Computed values

Formula, Case, Functional, Remark, Common logarithm of the infinite-dilution permeability in mol m⁻¹ s⁻¹ Pa⁻¹ at T = 25 °C (median of 5 supercells)
a-TiSi2O6, one CO2 molecule, transition-state theory on rev-vdW-DF2 on r2SCAN+rVV10 geometries, "not checked against measurements; a learned potential made the glass; may hold only below about 10^3 Pa; for the intact gas, which may also react with the glass; uncertain by an order of magnitude or more; a real film may be far more permeable; in some cells counted from a lower form of the glass", -35.8